Computed values

LC-ωPBE-D3(BJ)/SMD//B3LYP-D4 with no outer waters predicts that [Zr(OH)4(H2O)2](aq) + C2H4O2(aq) = [Zr(C2H3O2)(OH)3(H2O)2](aq) + H2O (ligand, in any protonation state: acetate) (remark: not checked against measurements, and ωB97M-V/SMD's mean absolute error on binding constants is 8.1 log units) has a decimal logarithm of the equilibrium constant K at 25 °C of 5.2.

DLPNO-CCSD(T)/CBS//B3LYP-D4 plus ωB97M-V/SMD solvation with no outer waters predicts that [Hf(OH)4(H2O)2](aq) + HNO2(aq) = [Hf(NO2)(OH)3(H2O)2](aq) + H2O (ligand, in any protonation state: nitrite) (remark: not checked against measurements, and ωB97M-V/SMD's mean absolute error on binding constants is 8.1 log units) has a decimal logarithm of the equilibrium constant K at 25 °C of 4.1.

PBE0-D3(BJ)/SMD//B3LYP-D4 with 12 explicit outer waters predicts that [Ti(OH)4(H2O)2](aq) + C4H6O6 ⇌ [Ti(C4H4O6)(OH)2(H2O)2](aq) + 2 H2O (ligand, in any protonation state: L-tartrate) (remark: not checked against measurements, and ωB97M-V/SMD's mean absolute error on binding constants is 1.8 log units) has a decimal logarithm of the equilibrium constant K at 25 °C of 11.8.

ωB97M-V/SMD//B3LYP-D4 with no outer waters and a literature proton hydration energy gives the formation of [Ti(SO4)2(H2O)4] from [TiO(SO4)(H2O)4], HSO4⁻ and H⁺ in aqueous solution with release of H2O (ligand, in any protonation state: sulfate) (remark: not checked against measurements, and ωB97M-V/SMD's mean absolute error on binding constants is 8.1 log units) a decimal logarithm of the equilibrium constant K at 25 °C of -8.1 and a ΔrG° at 25 °C of 46.0 kJ/mol.

DLPNO-CCSD(T)/CBS//B3LYP-D4 plus ωB97M-V/SMD solvation with no outer waters gives the reaction [MoO4]²⁻ + C2H2O4 ⇌ [MoO3(C2O4)]²⁻ + H2O in aqueous solution (ligand, in any protonation state: oxalate) (remark: not checked against measurements, and ωB97M-V/SMD's mean absolute error on binding constants is 8.1 log units) a decimal logarithm of the equilibrium constant K at 25 °C of 14.9.

ωB97M-V/SMD//B3LYP-D4 with 12 explicit outer waters plus a DLPNO-CCSD(T) correction found without them predicts that [Ti(OH)4(H2O)2](aq) + C4H4O4 ⇌ [TiO(C4H2O4)(H2O)3](aq) + 2 H2O (ligand, in any protonation state: maleate) (remark: not checked against measurements, and ωB97M-V/SMD's mean absolute error on binding constants is 1.8 log units) has a decimal logarithm of the equilibrium constant K at 25 °C of 14.3.

PBE0-D3(BJ)/SMD//B3LYP-D4 with 12 explicit outer waters predicts that the aqueous ligand substitution [VO2(OH)2]⁻ + C2H2O4 → [VO2(C2O4)(H2O)]⁻ + H2O (ligand, in any protonation state: oxalate) (remark: not checked against measurements, and ωB97M-V/SMD's mean absolute error on binding constants is 1.8 log units) has a decimal logarithm of the equilibrium constant K at 25 °C of 6.7.

LC-ωPBE-D3(BJ)/SMD//B3LYP-D4 with no outer waters predicts that the aqueous equilibrium [Ge(OH)6]²⁻ + H4SiO4 ⇌ [Ge(H2SiO4)(OH)4]²⁻ + 2 H2O (ligand, in any protonation state: silicate) (remark: not checked against measurements, and ωB97M-V/SMD's mean absolute error on binding constants is 8.1 log units) has a decimal logarithm of the equilibrium constant K at 25 °C of 7.6.

r²SCAN-D4/SMD//B3LYP-D4 with no outer waters gives [NbO(OH)3(H2O)2](aq) + H2O2(aq) = [NbO(O2)(OH)(H2O)3](aq) + H2O (ligand, in any protonation state: peroxide) (remark: not checked against measurements, and ωB97M-V/SMD's mean absolute error on binding constants is 8.1 log units) a decimal logarithm of the equilibrium constant K at 25 °C of 4.6.

ωB97M-V/SMD//B3LYP-D4 with no outer waters gives the aqueous equilibrium [AsO2(HO2)2]⁻ + H2O2 + H2O ⇌ [As(HO2)3(OH)3]⁻ (ligand, in any protonation state: peroxide) (remark: not checked against measurements, and ωB97M-V/SMD's mean absolute error on binding constants is 8.1 log units) a decimal logarithm of the equilibrium constant K at 25 °C of -3.1 and a ΔrG° at 25 °C of 18.0 kJ/mol.

r²SCAN-D4/SMD//B3LYP-D4 with 12 explicit outer waters gives the aqueous equilibrium [VO2(OH)2]⁻ + C6H6O2 ⇌ [VO2(C6H5O2)(OH)]⁻ + H2O (ligand, in any protonation state: catecholate) (remark: not checked against measurements, and ωB97M-V/SMD's mean absolute error on binding constants is 1.8 log units) a decimal logarithm of the equilibrium constant K at 25 °C of -0.6.

r²SCAN-D4/SMD//B3LYP-D4 with no outer waters gives the aqueous ligand substitution [MoOF3(OH)(H2O)]⁻ + HF → [MoOF4(H2O)]⁻ + H2O (remark: not checked against measurements, and ωB97M-V/SMD's mean absolute error on binding constants is 8.1 log units) a decimal logarithm of the equilibrium constant K at 25 °C of 6.8.

r²SCAN-D4/SMD//B3LYP-D4 with 12 explicit outer waters gives the reaction [TiOF3(OH)]²⁻ + HF ⇌ [TiOF4]²⁻ + H2O in aqueous solution (remark: not checked against measurements, and ωB97M-V/SMD's mean absolute error on binding constants is 1.8 log units) a decimal logarithm of the equilibrium constant K at 25 °C of 4.4.

ωB97M-V/SMD//B3LYP-D4 with 12 explicit outer waters gives [Ge(C2H3O2)(OH)3(H2O)](aq) + C2H4O2(aq) = [Ge(C2H3O2)(C2H4O2)(OH)3](aq) + H2O (ligand, in any protonation state: acetate) (remark: not checked against measurements, and ωB97M-V/SMD's mean absolute error on binding constants is 1.8 log units) a decimal logarithm of the equilibrium constant K at 25 °C of -1.3 and a ΔrG° at 25 °C of 7.4 kJ/mol.

PBE0-D3(BJ)/SMD//B3LYP-D4 with no outer waters predicts that [B(OH)3](aq) + C2H4O2(aq) = [B(C2H3O2)(OH)2](aq) + H2O (ligand, in any protonation state: acetate) (remark: not checked against measurements, and ωB97M-V/SMD's mean absolute error on binding constants is 8.1 log units) has a decimal logarithm of the equilibrium constant K at 25 °C of -5.3.

PBE0-D3(BJ)/SMD//B3LYP-D4 with no outer waters gives MoO2(OH)2(H2O) + C6H6O = MoO2(C6H5O)(OH)(H2O)2 (aqueous) (ligand, in any protonation state: phenolate) (remark: not checked against measurements, and ωB97M-V/SMD's mean absolute error on binding constants is 8.1 log units) a decimal logarithm of the equilibrium constant K at 25 °C of -3.1.

LC-ωPBE-D3(BJ)/SMD//B3LYP-D4 with no outer waters and a literature proton hydration energy gives the aqueous equilibrium [GeCl2(OH)2(H2O)] + Cl⁻ + H⁺ ⇌ [GeCl3(OH)] + 2 H2O (remark: not checked against measurements, and ωB97M-V/SMD's mean absolute error on binding constants is 8.1 log units) a decimal logarithm of the equilibrium constant K at 25 °C of 8.4.

LC-ωPBE-D3(BJ)/SMD//B3LYP-D4 with no outer waters and a literature proton hydration energy gives the aqueous equilibrium [TiO2Cl(OH)]²⁻ + Cl⁻ + H⁺ ⇌ [TiOCl2(OH)2]²⁻ (remark: not checked against measurements, and ωB97M-V/SMD's mean absolute error on binding constants is 8.1 log units) a decimal logarithm of the equilibrium constant K at 25 °C of 18.6.

PBE0-D3(BJ)/SMD//B3LYP-D4 with no outer waters gives the complexation equilibrium VO2(H2O)4⁺ + C3H4O4 = VO2(C3H4O4)(H2O)3⁺ + H2O in aqueous medium (ligand, in any protonation state: malonate) (remark: not checked against measurements, and ωB97M-V/SMD's mean absolute error on binding constants is 8.1 log units) a decimal logarithm of the equilibrium constant K at 25 °C of -0.3.

ωB97M-V/SMD//B3LYP-D4 with no outer waters predicts that the aqueous equilibrium [ReO3(OH)(H2O)] + HF ⇌ [ReO3F(H2O)2] (remark: not checked against measurements, and ωB97M-V/SMD's mean absolute error on binding constants is 8.1 log units) has a decimal logarithm of the equilibrium constant K at 25 °C of 2.4 and a ΔrG° at 25 °C of -13.7 kJ/mol.

DLPNO-CCSD(T)/CBS//B3LYP-D4 plus ωB97M-V/SMD solvation with no outer waters gives the aqueous equilibrium [WO2(OH)2(H2O)2] + C6H6O2 ⇌ [WO(C6H4O2)(OH)2(H2O)] + 2 H2O (ligand, in any protonation state: catecholate) (remark: not checked against measurements, and ωB97M-V/SMD's mean absolute error on binding constants is 8.1 log units) a decimal logarithm of the equilibrium constant K at 25 °C of 1.9.

DLPNO-CCSD(T)/CBS//B3LYP-D4 plus ωB97M-V/SMD solvation with no outer waters predicts that [WO2(OH)2(H2O)2](aq) + C2H4O2(aq) = [WO2(C2H4O2)(OH)2(H2O)](aq) + H2O (ligand, in any protonation state: acetate) (remark: not checked against measurements, and ωB97M-V/SMD's mean absolute error on binding constants is 8.1 log units) has a decimal logarithm of the equilibrium constant K at 25 °C of -1.3.

PBE0-D3(BJ)/SMD//B3LYP-D4 with 12 explicit outer waters predicts that the aqueous-phase addition reaction [WO4]²⁻ + H4SiO4 → [WO3(H2SiO4)(H2O)]²⁻ (ligand, in any protonation state: silicate) (remark: not checked against measurements, and ωB97M-V/SMD's mean absolute error on binding constants is 1.8 log units) has a decimal logarithm of the equilibrium constant K at 25 °C of -10.3.

PBE0-D3(BJ)/SMD//B3LYP-D4 with no outer waters gives the aqueous equilibrium [Sn(HO2)2(OH)4]²⁻ + H2O2 ⇌ [Sn(HO2)3(OH)3]²⁻ + H2O (ligand, in any protonation state: peroxide) (remark: not checked against measurements, and ωB97M-V/SMD's mean absolute error on binding constants is 8.1 log units) a decimal logarithm of the equilibrium constant K at 25 °C of 0.6.

r²SCAN-D4/SMD//B3LYP-D4 with 12 explicit outer waters predicts that the aqueous equilibrium [SiO(OH)3]⁻ + C6H5NO2 ⇌ [Si(C6H4NO2)(OH)4]⁻ (ligand, in any protonation state: picolinate) (remark: not checked against measurements, and ωB97M-V/SMD's mean absolute error on binding constants is 1.8 log units) has a decimal logarithm of the equilibrium constant K at 25 °C of -3.8.

r²SCAN-D4/SMD//B3LYP-D4 with no outer waters predicts that the aqueous equilibrium [TaO(OH)3(H2O)2] + C4H6O5 ⇌ [Ta(C4H4O5)(OH)3(H2O)] + 2 H2O (ligand, in any protonation state: L-malate) (remark: not checked against measurements, and ωB97M-V/SMD's mean absolute error on binding constants is 8.1 log units) has a decimal logarithm of the equilibrium constant K at 25 °C of 11.0.

ωB97M-V/C-PCM//B3LYP-D4 with no outer waters gives [ZrF(OH)3(H2O)2](aq) + HF(aq) = [ZrF2(OH)2(H2O)2](aq) + H2O (remark: not checked against measurements, and ωB97M-V/SMD's mean absolute error on binding constants is 8.1 log units) a decimal logarithm of the equilibrium constant K at 25 °C of 11.5.

PBE0-D3(BJ)/SMD//B3LYP-D4 with 12 explicit outer waters gives the aqueous equilibrium [B(OH)3] + H4SiO4 ⇌ [B(H3SiO4)(OH)2] + H2O (ligand, in any protonation state: silicate) (remark: not checked against measurements, and ωB97M-V/SMD's mean absolute error on binding constants is 1.8 log units) a decimal logarithm of the equilibrium constant K at 25 °C of 0.0.

r²SCAN-D4/SMD//B3LYP-D4 with 12 explicit outer waters gives the aqueous-phase ligand substitution step [Zr(OH)2(H2O)6]²⁺ + H4SiO4 ⇄ [Zr(H3SiO4)(OH)(H2O)6]²⁺ + H2O (ligand, in any protonation state: silicate) (remark: not checked against measurements, and ωB97M-V/SMD's mean absolute error on binding constants is 1.8 log units) a decimal logarithm of the equilibrium constant K at 25 °C of 2.3.

ωB97M-V/C-PCM//B3LYP-D4 with no outer waters gives [HfF3(OH)(H2O)2](aq) + HF(aq) = [HfF4(H2O)2](aq) + H2O (remark: not checked against measurements, and ωB97M-V/SMD's mean absolute error on binding constants is 8.1 log units) a decimal logarithm of the equilibrium constant K at 25 °C of 9.6.

ωB97M-V/SMD//B3LYP-D4 with 12 explicit outer waters plus a DLPNO-CCSD(T) correction found without them predicts that the aqueous equilibrium [GeCl3(OH)2]⁻ + Cl⁻ + H⁺ ⇌ [GeCl4(OH)(H2O)]⁻ (remark: not checked against measurements, and ωB97M-V/SMD's mean absolute error on binding constants is 1.8 log units) has a decimal logarithm of the equilibrium constant K at 25 °C of -4.9.

PBE0-D3(BJ)/SMD//B3LYP-D4 with no outer waters gives [NbO(OH)3(H2O)2](aq) + C6H8O7 ⇌ [Nb(C6H6O7)(OH)3](aq) + 3 H2O (ligand, in any protonation state: citrate) (remark: not checked against measurements, and ωB97M-V/SMD's mean absolute error on binding constants is 8.1 log units) a decimal logarithm of the equilibrium constant K at 25 °C of 10.3.